First-principles data

r2SCAN+rVV10 gives SnGeS2 (P21) a formation energy from the elements of -0.35 eV per atom.

r2SCAN meta-GGA predicts that MoTi3C4 (R-3m) has a formation energy from the elements of -0.82 eV per atom.

r2SCAN meta-GGA predicts that Be7C2N2 (P-4m2) has a formation energy from the elements of -0.62 eV per atom.

r2SCAN meta-GGA gives Ti3Co2Cu2Sb4 (P-4m2) a formation energy from the elements of -0.45 eV per atom.

r2SCAN meta-GGA gives WAlDyO6 (Pna21) a formation energy from the elements of -3.13 eV per atom.

r2SCANh gives MoTl3NF5 (P1) a formation energy from the elements of -1.91 eV per atom.

r2SCAN+U predicts that PtHfTiO6 (P312) has a formation energy from the elements of -2.58 eV per atom.

r2SCAN meta-GGA predicts that GaNi11Ge6O24 (P-3m1) has a formation energy from the elements of -1.50 eV per atom.

r2SCAN meta-GGA gives Mg6TlNaSe2S6 (Fm-3m) a formation energy from the elements of -1.34 eV per atom.

r2SCAN meta-GGA gives In2Ga3O6N (R3m) a formation energy from the elements of -1.74 eV per atom.

r2SCAN meta-GGA predicts that BeRuGe (P4/nmm) has a formation energy from the elements of -0.17 eV per atom.

r2SCAN meta-GGA predicts that Cs5ScWO10B2 (P21) has a formation energy from the elements of -2.50 eV per atom.

r2SCAN+rVV10 predicts that Ba5Bi3 (P63/mcm) has a formation energy from the elements of -1.16 eV per atom.

r2SCAN+rVV10 predicts that Cu3Na2Se3 (Cmcm) has a formation energy from the elements of -0.54 eV per atom.

HSE06 hybrid DFT gives Mg3K6As4S12 (I-43d) a formation energy from the elements of -0.90 eV per atom.

r2SCAN+rVV10 gives irarsite (IrAsS) (P213) a formation energy from the elements of -0.71 eV per atom.

r2SCAN meta-GGA predicts that RhBiTe (P213) has a formation energy from the elements of -0.42 eV per atom.

r2SCAN meta-GGA predicts that Ba3BN3 (Pmma) has a formation energy from the elements of -1.01 eV per atom.

r2SCANh gives K2CdSnTeSeS2 (P1) a formation energy from the elements of -0.97 eV per atom.

r2SCAN meta-GGA gives D022 TaAl3 (I4/mmm) a formation energy from the elements of -0.37 eV per atom. As measured, TaAl3 (I4/mmm) has a formation enthalpy of -26.1 kcal/mol, or -0.283 eV/atom (298 K).

r2SCAN meta-GGA gives MnSm2N2 (I4/mmm) a formation energy from the elements of -1.38 eV per atom.

HSE06 hybrid DFT gives Bi3Cu9Cd3SnS13 (R3) a formation energy from the elements of -0.42 eV per atom.

r2SCAN+rVV10 predicts that Dy9S8F11 (C2/m) has a formation energy from the elements of -3.57 eV per atom.

HSE06 hybrid DFT gives SnTi3O8 (Immm) a formation energy from the elements of -2.78 eV per atom.